DFT results

orthorhombic Au$_4$GeZn [#70], neutral Ge-on-Zn antisite defect, supercell of 36 atoms by PBEsol → mean outward relaxation of the nearest neighbours around the defect 0.042 angstrom, largest host-atom relaxation distance 0.072 angstrom
triclinic MoN$_8$Ta$_2$W$_5$ [#1], neutral vacant N site (site 3 of 8), supercell of 32 atoms by r2SCAN → mean outward relaxation of the nearest neighbours around the defect -0.037 angstrom, largest host-atom relaxation distance 0.086 angstrom
trigonal CN$_4$V$_2$W$_3$ [#156], neutral vacant C site, supercell of 40 atoms by r2SCAN → mean outward relaxation of the nearest neighbours around the defect 0.021 angstrom, largest host-atom relaxation distance 0.112 angstrom
K3GeSe3 [C2/m], neutral Se vacancy (7-fold site), 28-atom cell by r2SCAN → mean outward relaxation of the nearest neighbours around the defect -0.351 angstrom, largest host-atom relaxation distance 0.352 angstrom
hexagonal CoGePd [#189], neutral vacant Ge site (next to 3 Co, 2 Ge and 6 Pd), supercell of 27 atoms by r2SCAN (remark: not the ground state) → mean outward relaxation of the nearest neighbours around the defect -0.074 angstrom, largest host-atom relaxation distance 0.151 angstrom
Y6Ge2BiTe3 [C2/m], neutral Bi-on-Te antisite (site 1 of 2), 36-atom cell by r2SCAN → mean outward relaxation of the nearest neighbours around the defect -0.022 angstrom, largest host-atom relaxation distance 0.029 angstrom
LaTiO3 [P-1], neutral La vacancy, 30-atom cell by r2SCAN → mean outward relaxation of the nearest neighbours around the defect 0.143 angstrom, largest host-atom relaxation distance 0.300 angstrom
rhombohedral ordered Cd$_{0.25}$Hg$_{0.75}$Te [#160], neutral Cd-on-Hg antisite defect (site 3 of 3), supercell of 32 atoms by r2SCAN → mean outward relaxation of the nearest neighbours around the defect -0.006 angstrom, largest host-atom relaxation distance 0.011 angstrom
trigonal GaIn$_7$S$_3$Se$_5$ [#156], neutral vacant S site (site 3 of 3), supercell of 48 atoms by r2SCAN+D3(BJ) → mean outward relaxation of the nearest neighbours around the defect -0.348 angstrom, largest host-atom relaxation distance 0.349 angstrom
hexagonal Au$_3$Cu$_2$In$_3$Pd [#189], neutral vacant Cu site, supercell of 27 atoms by r2SCAN → mean outward relaxation of the nearest neighbours around the defect -0.024 angstrom, largest host-atom relaxation distance 0.355 angstrom
tetragonal CoFeSn$_4$ [#97], neutral Sn-on-Fe antisite defect, supercell of 24 atoms by r2SCAN → mean outward relaxation of the nearest neighbours around the defect 0.137 angstrom, largest host-atom relaxation distance 0.176 angstrom
Y5Sc3As8 [R-3m], neutral Y vacancy (site 2 of 3), 32-atom cell by r2SCAN → mean outward relaxation of the nearest neighbours around the defect -0.030 angstrom, largest host-atom relaxation distance 0.065 angstrom
HfMnIr2 [Pmmm], neutral Ir vacancy (site 2 of 2), 32-atom cell by r2SCAN → mean outward relaxation of the nearest neighbours around the defect -0.022 angstrom, largest host-atom relaxation distance 0.056 angstrom
cubic Al$_7$Ni [#225], neutral vacant Al site (next to 10 Al and 2 Ni), supercell of 64 atoms by r2SCAN → mean outward relaxation of the nearest neighbours around the defect -0.014 angstrom, largest host-atom relaxation distance 0.186 angstrom
monoclinic Cu$_7$Ni [#10], neutral vacant Cu site (site 3 of 5), supercell of 32 atoms by r2SCAN → mean outward relaxation of the nearest neighbours around the defect -0.025 angstrom, largest host-atom relaxation distance 0.050 angstrom
monoclinic Ca$_2$GeSe$_4$Sn [#10], neutral vacant Se site (next to 3 Ca, 1 Ge and 2 Sn), supercell of 32 atoms by r2SCAN → mean outward relaxation of the nearest neighbours around the defect -0.093 angstrom, largest host-atom relaxation distance 0.568 angstrom
trigonal GeS$_2$Se$_2$Sn [#156], neutral Se-on-S antisite defect (next to 3 Ge), supercell of 24 atoms by r2SCAN+D3(BJ) → mean outward relaxation of the nearest neighbours around the defect 0.025 angstrom, largest host-atom relaxation distance 0.032 angstrom
cubic Cs$_2$H$_6$Si [#225], neutral vacant Cs site, supercell of 36 atoms by r2SCAN → mean outward relaxation of the nearest neighbours around the defect 0.073 angstrom, largest host-atom relaxation distance 0.080 angstrom
rhombohedral Ag$_3$Ga$_3$Mg [#148], neutral vacant Ag site, supercell of 28 atoms by r2SCAN → mean outward relaxation of the nearest neighbours around the defect -0.125 angstrom, largest host-atom relaxation distance 0.758 angstrom
hexagonal N$_2$VY [#194], neutral Y-on-vanadium antisite defect, supercell of 32 atoms by r2SCAN → mean outward relaxation of the nearest neighbours around the defect 0.127 angstrom, largest host-atom relaxation distance 0.127 angstrom
monoclinic AlBa$_2$Te$_4$ [#11], neutral vacant Al site, supercell of 28 atoms by r2SCAN → mean outward relaxation of the nearest neighbours around the defect 0.007 angstrom, largest host-atom relaxation distance 0.344 angstrom
triclinic C$_7$Hf$_5$Ta$_2$ [#2], neutral Hf-on-Ta antisite defect, supercell of 28 atoms by r2SCAN → mean outward relaxation of the nearest neighbours around the defect 0.038 angstrom, largest host-atom relaxation distance 0.048 angstrom
VS [P-6m2], neutral V vacancy, 36-atom cell by r2SCAN → mean outward relaxation of the nearest neighbours around the defect -0.002 angstrom, largest host-atom relaxation distance 0.034 angstrom
orthorhombic Al$_6$As$_5$Sb [#21], neutral As-on-Al antisite defect (next to 3 As and 1 Sb), supercell of 24 atoms by r2SCAN → mean outward relaxation of the nearest neighbours around the defect 0.121 angstrom, largest host-atom relaxation distance 0.253 angstrom
Cd2Hg3STe4 [Cm], neutral Cd-on-Hg antisite (site 2 of 3), 30-atom cell by r2SCAN → mean outward relaxation of the nearest neighbours around the defect -0.006 angstrom, largest host-atom relaxation distance 0.011 angstrom
monoclinic CdMg$_6$O$_8$Zn [#12], neutral vacant O site (site 3 of 4), supercell of 32 atoms by HSE06 → mean outward relaxation of the nearest neighbours around the defect -0.029 angstrom, largest host-atom relaxation distance 0.283 angstrom
Sr2Pt4Zn3Al [P-4m2], neutral Zn vacancy (4-fold site), 40-atom cell by r2SCAN → mean outward relaxation of the nearest neighbours around the defect -0.072 angstrom, largest host-atom relaxation distance 0.072 angstrom
tetragonal AlAsInSb [#115], neutral Sb-on-Al antisite defect, supercell of 32 atoms by r2SCAN → mean outward relaxation of the nearest neighbours around the defect 0.248 angstrom, largest host-atom relaxation distance 0.308 angstrom
tetragonal Au$_2$BaO$_2$ [#141], neutral vacant Au site, supercell of 30 atoms by r2SCAN → mean outward relaxation of the nearest neighbours around the defect 0.273 angstrom, largest host-atom relaxation distance 0.614 angstrom
Sc8CS4 [R-3m], neutral S vacancy (site 2 of 2), 26-atom cell by r2SCAN → mean outward relaxation of the nearest neighbours around the defect -0.051 angstrom, largest host-atom relaxation distance 0.081 angstrom
trigonal AgPt$_2$S$_3$ [#164], neutral S-on-Pt antisite defect (6-fold site), supercell of 36 atoms by r2SCAN → mean outward relaxation of the nearest neighbours around the defect 0.068 angstrom, largest host-atom relaxation distance 0.077 angstrom
rhombohedral CuFe$_3$Sb$_{12}$ [#148], neutral vacant Fe site, supercell of 32 atoms by r2SCAN (remark: doubtful) → mean outward relaxation of the nearest neighbours around the defect -0.030 angstrom, largest host-atom relaxation distance 0.126 angstrom